Task: estimate the HSE06 result for GaNbO48Si22 (P1).
Answer: calculated band gap with spin-orbit coupling 5.74 eV

Task: estimate the HSE06 result for K3Sr16Sm5SbAsS22 (P1) (remark: 4f levels left out).
Answer: calculated band gap with spin-orbit coupling 1.81 eV

Task: estimate the HSEsol result for O48Pb16PdTi12Zr3 (P4mm).
Answer: calculated band gap with spin-orbit coupling 2.15 eV, density 8.24 g/cm³ and energy above competing phases 32 meV/atom

Q: What does HSE06 give for Cd2O12PdPtSm4 (P2_1/c) (remark: 4f levels left out)?
A: The calculated band gap with spin-orbit coupling is 2.32 eV.

Task: estimate the HSE06 result for KSi18C18H12Br (P312).
Answer: calculated band gap with spin-orbit coupling 4.11 eV

Q: What does HSE06 give for O48Sn15TeTi8 (Cmm2)?
A: The calculated band gap with spin-orbit coupling is 2.37 eV and the energy above competing phases is 55 meV/atom.

Task: estimate the B3LYP result for Ca15Sn16OsO48 (R3).
Answer: calculated band gap with spin-orbit coupling 1.53 eV, density 5.29 g/cm³ and energy above competing phases 38 meV/atom

Task: estimate the r2SCANh result for K7O24PbPdTa7 (R3m).
Answer: calculated band gap with spin-orbit coupling 2.08 eV, density 7.38 g/cm³ and energy above competing phases 27 meV/atom